HSE06 on r²SCAN geometries predicts that an O atom (bonded to 2 In and 2 Ga at 1.90 to 2.39 Å) in a-In–Ga–Zn–O with cation ratio In:Ga:Zn = 1:4:1 (pristine, quenched model 1) (remark: such values missed their lab check; a learned potential made the glass; the sign means little, as η is near 1) has a ¹⁷O QCC (C_Q) of 2.46 MHz.
r²SCAN with semicore states predicts that an O atom (bonded to 1 In and 2 Zn at 1.87 to 2.06 Å) in low-density amorphous InGaZnO4 (4.75 g/cm³) (pristine, quenched model 4) (remark: such values missed their lab check; a learned potential made the glass) has a ¹⁷O QCC (C_Q) of 5.26 MHz.
HSE06 on r²SCAN geometries predicts that an O atom (bonded to 2 In and 1 Ga at 1.80 to 2.24 Å) in amorphous In-Ga-Zn oxide (In:Ga:Zn = 3:1:2) (defect-free, quenched sample 3) (remark: such values missed their lab check; a learned potential made the glass) has a ¹⁷O QCC (C_Q) of 5.25 MHz.
HSE06 on r²SCAN geometries predicts that an O atom (bonded to 3 Ga; 2.59 Å from the defect) at an O vacancy (charge +2; the missing O was bonded to 3 Ga; nearest metals Ga at 2.2 Å, Ga at 2.2 Å, Ga at 2.8 Å, Ga at 3.3 Å and Zn at 3.4 Å) in Ga-Zn-O in the amorphous phase (Ga:Zn at. ratio 2:1) (remark: such values missed their lab check; a learned potential made the glass; includes a lasting rearrangement of the glass) has a ¹⁷O QCC (C_Q) of 6.72 MHz.
HSE06 on r²SCAN geometries gives an O atom (bonded to 1 In and 3 Ga; to 3 Ga without the defect; 2.40 Å from the defect) at an O vacancy holding two H (charge +2; as one H on metal and a hydroxyl; the missing O was bonded to 2 In and 1 Ga; nearest metals Ga at 1.9 Å, In at 2.1 Å, In at 2.2 Å, Ga at 3.2 Å and Ga at 3.2 Å) in a-In–Ga–Zn–O with cation ratio In:Ga:Zn = 1:3:2 (remark: such values missed their lab check; a learned potential made the glass) a ¹⁷O QCC (C_Q) of 3.70 MHz.
HSE06 on r²SCAN geometries gives an O atom (bonded to 1 In and 2 Ga; 2.96 Å from the defect) at interstitial H (charge -1; as H on metal; nearest metals Ga at 1.6 Å, In at 2.5 Å, Ga at 3.0 Å, Ga at 3.2 Å and Ga at 3.5 Å) in amorphous In-Ga oxide (In:Ga = 1:5) (remark: such values missed their lab check; a learned potential made the glass; usually not the lowest form at this charge) a ¹⁷O QCC (C_Q) of 4.91 MHz.
r2SCAN meta-GGA gives an O atom (bonded to 2 In and 2 Zn; 3.03 Å from the defect) at an O vacancy (charge 0; the missing O was bonded to 2 In and 1 Ga; nearest metals Ga at 1.6 Å, In at 1.9 Å, In at 2.6 Å, Zn at 2.7 Å and Zn at 2.9 Å) in a-In–Ga–Zn–O with cation ratio In:Ga:Zn = 2:1:1 (remark: such values missed their lab check; a learned potential made the glass) a ¹⁷O QCC (C_Q) of 1.86 MHz and a η (EFG) of 0.26.
r2SCAN meta-GGA predicts that an O atom (bonded to 2 In and 1 Ga; 3.74 Å from the defect) at interstitial H (charge -1; as H on metal; nearest metals In at 1.9 Å, In at 1.9 Å, Zn at 3.0 Å, Ga at 3.3 Å and In at 3.4 Å) in amorphous In-Ga-Zn oxide (In:Ga:Zn = 2:2:1) (remark: such values missed their lab check; a learned potential made the glass; usually not the lowest form at this charge) has a ¹⁷O QCC (C_Q) of 3.99 MHz and a η (EFG) of 0.74.